Calculated properties

At the LAK ΔSCF on r2SCAN geometries level, an O atom (neighbours Ga at 1.84 Å (which has 4 O), Zn at 1.92 Å (4 O), Zn at 2.15 Å (4 O), Zn at 2.32 Å (4 O); 2.53 Å from the defect) at an O vacancy holding one H (charge +1; as H on metal; the missing O was bonded to 4 Zn; nearest metals Zn at 1.7 Å, Zn at 2.0 Å, Zn at 2.2 Å, Zn at 2.7 Å and Zn at 3.2 Å) in amorphous Ga-Zn mixed oxide with a molar Ga-to-Zn ratio of 1:2 (remark: not checked against measurements; a learned potential made the glass; without the cell's charged background, about 0.2 eV higher per unit of positive charge) shows an O 1s XPS binding energy shift vs. the mean over O atoms in the defect-free film of -0.17 eV.
According to HSE06 ΔSCF on r2SCAN geometries, the O atom (of those within 4 Å) whose 1s level changes most at an O vacancy holding one H (charge -1; with two electrons trapped on metals) in amorphous In-Ga-Zn oxide (In:Ga:Zn = 3:2:1) (remark: not checked against measurements; a learned potential made the glass; without the cell's charged background, about 0.2 eV higher per unit of positive charge; most sites may ionize in a larger cell; some sites include a lasting rearrangement of the glass; most sites are probably less stable than at charge +1) has a ΔE$_B$(O 1s) relative to the O average in the defect-free film (mean of 32 sites) of -0.33 eV, a ΔBE(O 1s) relative to the O mean in the defect-free film (min of 32 sites) of -1.07 eV, a XPS binding-energy shift of O 1s from the oxygen average in the defect-free film (highest value among 32 sites) of 0.79 eV, an average O 1s binding energy of the 8 sites bonded to 2 In and 1 Ga minus the average for O in the defect-free film of -0.42 eV, a ΔE$_B$(O 1s) relative to the O average in the defect-free film (mean of the 3 sites coordinated to 2 In, 1 Ga and 1 Zn) of 0.12 eV and a mean O 1s core-level binding-energy shift over the 4 sites bonded to 3 In (relative to the O mean in the defect-free film) of -0.90 eV.
According to r2SCAN ΔSCF on HSE06 geometries, an O atom (bonded to 1 Si at 1.62 Å, 1 Zr at 2.17 Å and 1 Hf at 2.45 Å; 2.9 Å from the defect's centre; 0.2 Å into the amorphous SiO2 from the interface) at an O vacancy with added Cl (charge +1; 0.6 Å into the orthorhombic Hf0.5Zr0.5O2 from the interface) in a stack of orthorhombic Hf0.5Zr0.5O2(100) on amorphous SiO2 (remark: atoms' shifts narrowly missed their lab check; one small model of the interface; the alloy is an ordered stand-in) has an E$_B$(O 1s, with defect) − E$_B$(O 1s, same atom without defect) of 0.08 eV.
According to r2SCAN ΔSCF on r2SCAN+rVV10 geometries, an O atom (in C4H10AlO; bonded to C and Al, and to Cu of the surface) of the adsorbed product of the step AlMe2(OiPr) → AlMe(OiPr)* + Me* on bare Cu(111) (coverage 1.14 per nm²) (remark: not checked against measurements; the product may have lower forms) has a core-level O 1s binding-energy shift (relative to O bonded to C and Al in gaseous AlMe2(OiPr), after adding the adsorbate-free surface's work function) of -0.89 eV, an initial-state part of the O 1s shift (relative to O bonded to C and Al in gaseous AlMe2(OiPr), after adding the adsorbate-free surface's work function) of 1.69 eV and a final-state (screening) part of the O 1s shift (relative to O bonded to C and Al in gaseous AlMe2(OiPr), after adding the adsorbate-free surface's work function) of -2.58 eV.
At the PBEsol ΔSCF on r2SCAN geometries level, Ag on Zn's site next to F on O's site in wurtzite ZnO [P63mc] (charge 0, atom: O with 3 Zn at 1.91 to 1.93 Å and 1 Ag at 2.23 Å, 2.2 Å from the defect) (remark: such values missed their lab check) shows a change in oxygen 1s binding energy from its perfect-crystal value of -0.55 eV.
According to HSE06 ΔSCF on r2SCAN geometries, an O atom (neighbours Zn at 2.02 Å (which has 4 O), In at 2.17 Å (5 O), In at 2.20 Å (5 O), In at 2.43 Å (6 O)) in amorphous In-Zn mixed oxide with a molar In-to-Zn ratio of 2:1 (non-defective cell, melt-quench realization 4) (remark: not checked against measurements; a learned potential made the glass) has an O 1s XPS binding energy shift vs. the mean over O atoms in the defect-free film of -0.36 eV.
According to PBEsol ΔSCF on HSE06 geometries, an O atom (bonded to 1 Ga at 1.96 Å and 3 Zn at 1.98 to 2.15 Å; 2.4 Å from the defect's centre; 4.3 Å into the amorphous InGaZn4O7 from the interface) at an O vacancy (charge 0; 2.0 Å into the amorphous InGaZn4O7 from the interface) in a stack of amorphous HfO$_2$ film on amorphous InGaZn$_4$O$_7$ (remark: atoms' shifts narrowly missed their lab check; one small model of the interface; includes a wider rearrangement of the stack; atoms move off their sites) has an O 1s core-level shift with respect to the mean binding energy in the interior of a-InGaZn$_4$O$_7$ without the defect of 0.57 eV, an O 1s core-level shift in the initial-state approximation, relative to the average for atoms inside the amorphous InGaZn$_4$O$_7$ in the absence of the defect of 0.67 eV and an O 1s binding energy shift arising from final-state effects, relative to the average line inside the amorphous InGaZn$_4$O$_7$ in the absence of the defect of -0.10 eV.
According to HSE06 ΔSCF on r2SCAN geometries, Zr at the La position next to an O monovacancy in hexagonal lanthanum sesquioxide [P$\bar{3}$m1] (charge +3, on the O site with 4 La at 2.37 to 2.45 Å, atom: O with 1 Zr at 2.17 Å and 4 La at 2.65 to 2.83 Å, 2.2 Å from the defect) (remark: such values missed their lab check) has an oxygen 1s core-electron binding energy minus its value at the same site in the defect-free lattice of 0.68 eV and a ΔE$_B$(O 1s) relative to the perfect-crystal O site average of 0.42 eV.